Calculated properties

crystal, case, functional, remark, harmonic wavenumber [cm^-1]
a-SiO2 terminated by OH at an areal density of 4.1 nm⁻², "band of the O-H stretch of OH bonded to Si (one mode per cell) at the reacting site before the step O-H* + O-Hf(OH)3* → (O)2Hf(OH)2* + H2O (earlier: HfCl4 binds at O-H and loses Cl as HCl, then H2O replaces the grafted group's Cl with OH, releasing HCl (three times)), A_cell = 1.5 nm²", PBEsol, "such values missed their lab check in r2SCAN+rVV10; one small patch, and a learned potential made the glass", 3732